crystal	case	functional	remark	vacuum level shift relative to the unmodified surface, referenced to the electrostatic potential deep in the slab [eV]
a rearranged form of amorphous SiO2 with OH, after replacing 1.4 OH per nm² by F	1.45 nm² cell	r2SCAN+rVV10	one patch of a glass that a learned potential made	0.39
initially clean AlN(10-10) with 3.2 adsorbed HCl molecules per nm²	0.93 nm² supercell	r2SCAN+rVV10	-	1.38
GaN(0001), with OH on three in four of the top Ga atoms and H2O on the rest, after replacing 5.7 OH per nm² by F	1.05 nm² cell	RPBE//r2SCAN+rVV10	the polar slab has an unscreened field; the starting surface has a lower form	1.01
restructured bare (001) surface of monoclinic HfO2 following uptake of 11.4 HBr per nm²	1.05 nm² supercell	r2SCAN+rVV10	a rebuilt layer, which a real surface needn't reach	0.59
H-covered amorphous InGaZnO4 (5.2 H/nm², initially bare)	1.16 nm² supercell	rev-vdW-DF2//r2SCAN+rVV10	a rebuilt layer, which a real surface needn't reach; one patch of a glass that a learned potential made	-0.98
(111) surface of cubic bixbyite In2O3, initially clean, following adsorption of 0.6 HCl nm⁻²	1.78 nm² supercell	RPBE//r2SCAN+rVV10	-	-0.01
hydroxylated anatase TiO2(001) (4.7 nm⁻² terminal OH) with 0.8 nm⁻² adsorbed HCl	1.28 nm² supercell	RPBE//r2SCAN+rVV10	a rebuilt layer, which a real surface needn't reach	-0.22
rearranged configuration of the OH-covered amorphous Al2O3 surface after exchange of 1.8 OH groups per nm² for F	1.11 nm² supercell	RPBE//r2SCAN+rVV10	one patch of a glass that a learned potential made	0.50
initially bare Ge(100), with buckled dimers (p(2×2)), after adsorbing 12.5 Cl per nm²	1.28 nm² cell	rev-vdW-DF2//r2SCAN+rVV10	a rebuilt layer, which a real surface needn't reach; r2SCAN+rVV10 missed its lab check on level shifts	1.58
hydroxylated bixbyite Y2O3(111), with 3.1 bridging OH per nm², after adsorbing 0.5 HF per nm²	1.94 nm² cell	RPBE//r2SCAN+rVV10	-	0.06
initially bare Si0.5Ge0.5(100), with buckled dimers (p(2×2)), after adsorbing 1.6 Br per nm²	1.23 nm² cell	RPBE//r2SCAN+rVV10	one random arrangement of the alloy; r2SCAN+rVV10 missed its lab check on level shifts	0.34
Si(100)-p(2×2) + 5.1 Cl/nm², adsorbed on the bare buckled-dimer surface	1.18 nm² supercell	r2SCAN+rVV10	this method missed its lab check on level shifts	0.56
hydroxylated wurtzite ZnO(0001) (5.6 bridging OH/nm²) with 1.8 OH/nm² exchanged for Br	1.08 nm² supercell	RPBE//r2SCAN+rVV10	a rebuilt layer, which a real surface needn't reach; the polar slab has an unscreened field	1.41
initially clean InP(110) with 6.1 adsorbed HCl molecules per nm²	1.47 nm² supercell	HSE06//r2SCAN+rVV10	a rebuilt layer, which a real surface needn't reach; r2SCAN+rVV10 missed its lab check on level shifts	0.93
Si3N4(10-10) (β phase, clean surface + 2.3 adsorbed HCl per nm²)	1.32 nm² supercell	rev-vdW-DF2//r2SCAN+rVV10	a rebuilt layer, which a real surface needn't reach	-0.41
reconstructed fluorinated β-Ga2O3(010) with terminal and bridging F after adsorption of 1.5 HF/nm²	1.37 nm² supercell	HSE06//r2SCAN+rVV10	a rebuilt layer, which a real surface needn't reach	-0.26